Calculated properties

At the r2SCAN+U level, monoclinic Sc₂MnNiO₆ in P2₁/c shows a G of 94.8 GPa and a Young's modulus E of 246 GPa. According to r2SCAN+rVV10, tetragonal LuSbTe in P4/nmm has a G of 37 GPa and a Young's modulus E of 95 GPa. At the r²SCAN level, Pd2ZrF8 in I422 (no spin) shows a G of 36 GPa and a Young's modulus E of 90 GPa. According to r²SCAN, W5CrP2 in P-4m2 has a G of 101 GPa and a Young's modulus E of 268 GPa. At the r²SCAN level, tetragonal GeWO₄ in I4₁/a shows a G of 102 GPa and a Young's modulus E of 272 GPa. According to r2SCAN+rVV10, rhombohedral CdHgTe₂ in R3m has a G of 13 GPa and a Young's modulus E of 36 GPa. At the r2SCAN+rVV10 level, T2-MgAl2C2 in P-3m1 shows a G of 103 GPa and a Young's modulus E of 249 GPa. At the r²SCAN level, hexagonal Mo₂Hf₃Si₃ in P6₃/mcm shows a G of 93.3 GPa and a Young's modulus E of 240 GPa. According to r²SCAN, monoclinic ReO₅P in C2/c has a G of 66 GPa and a Young's modulus E of 159 GPa. According to r2SCAN+rVV10, rhombohedral SrZrB₂O₆ in R3̄ has a G of 49 GPa and a Young's modulus E of 129 GPa. According to r2SCAN+rVV10, Ac2MgZn3Ge4 in P-4m2 has a G of 34.4 GPa and a Young's modulus E of 89.1 GPa. According to r²SCAN, trigonal ZrSiC₂ in P3m1 has a G of 128 GPa and a Young's modulus E of 317 GPa.